Calculated properties

[rev-vdW-DF2] bare RuAl(110), ordered monolayer of the carboxylic acid C13H23F3O2 (R-COOH → RCOO* + ½ H2, R = 12,12,12-trifluorododecyl), 3.99 molecules per nm², 1 per cell (remark: this kind of calculation missed its lab check; r2SCAN+rVV10's magnetism here may be an artefact): monolayer thickness (top atom of the uncoated surface to top atom of the molecules, excluding H) = 15.6 angstrom
[rev-vdW-DF2] bare rutile TiO2(110), ordered monolayer of the thiol C6H6S (R-SH → RS* + H*, R = phenyl, H* on a surface anion), 5.23 molecules per nm², 2 per cell (remark: this kind of calculation missed its lab check; sensitive to the slab's thickness; not every molecule is bonded to the surface; protons moved, so the layer isn't quite the equation's product): monolayer thickness (top atom of the uncoated surface to top atom of the molecules, excluding H) = 5.6 angstrom
[rev-vdW-DF2] (0001) face of bare cobalt, ordered monolayer of the phosphonic acid C10H6F17O3P (R-PO(OH)2 → RPO3H* + ½ H2, R = 1H,1H,2H,2H-perfluorodecyl), 2.72 molecules per nm², 1 per cell (remark: this kind of calculation missed its lab check): monolayer thickness (top atom of the uncoated surface to top atom of the molecules, excluding H) = 13.2 angstrom
[rev-vdW-DF2] Al2O3(1-102) (α phase, clean surface), ordered monolayer of the phosphonic acid C18H39O3P (R-PO(OH)2 → RPO3H* + H*, R = octadecyl, H* on a surface anion), 4.11 molecules per nm², 1 per cell (remark: this kind of calculation missed its lab check): monolayer thickness (top atom of the uncoated surface to top atom of the molecules, excluding H) = 18.8 angstrom
[rev-vdW-DF2] bare w-ZnO(10-10), ordered monolayer of the carboxylic acid C7HF5O2 (R-COOH → RCOO* + H*, R = pentafluorophenyl, H* on a surface anion), 2.98 molecules per nm², 1 per cell (remark: this kind of calculation missed its lab check): monolayer thickness (top atom of the uncoated surface to top atom of the molecules, excluding H) = 6.4 angstrom
[rev-vdW-DF2] (111) face of bare iridium, ordered monolayer of the carboxylic acid C9H18O2 (R-COOH → RCOO* + ½ H2, R = octyl), 5.24 molecules per nm², 1 per cell (remark: this kind of calculation missed its lab check): monolayer thickness (top atom of the uncoated surface to top atom of the molecules, excluding H) = 12.1 angstrom
[rev-vdW-DF2] pristine ZrN(100), ordered monolayer of the carboxylic acid C11H5F17O2 (R-COOH → RCOO* + ½ H2, R = 1H,1H,2H,2H-perfluorodecyl), 3.82 molecules per nm², 2 per cell (remark: this kind of calculation missed its lab check): monolayer thickness (top atom of the uncoated surface to top atom of the molecules, excluding H) = 15.8 angstrom
[rev-vdW-DF2] β-Ga2O3, clean (010) surface, ordered monolayer of the phosphonic acid C6H7O3P (R-PO(OH)2 → RPO3H* + H*, R = phenyl, H* on a surface anion), 2.91 molecules per nm², 2 per cell (remark: this kind of calculation missed its lab check; protons moved, so the layer isn't quite the equation's product; includes a rearrangement of the surface): monolayer thickness (top atom of the uncoated surface to top atom of the molecules, excluding H) = 5.8 angstrom
[rev-vdW-DF2] (111) face of bare nickel, ordered monolayer of the alkyne C10H18 (R-C≡CH → RCC* + ½ H2, R = octyl), 3.85 molecules per nm², 1 per cell (remark: this kind of calculation missed its lab check): monolayer thickness (top atom of the uncoated surface to top atom of the molecules, excluding H) = 8.3 angstrom
[rev-vdW-DF2] pristine MgO(100), ordered monolayer of the sulfonic acid C10H5F17O3S (R-SO3H → RSO3* + H*, R = 1H,1H,2H,2H-perfluorodecyl, H* on a surface anion), 3.25 molecules per nm², 2 per cell (remark: this kind of calculation missed its lab check): monolayer thickness (top atom of the uncoated surface to top atom of the molecules, excluding H) = 14.9 angstrom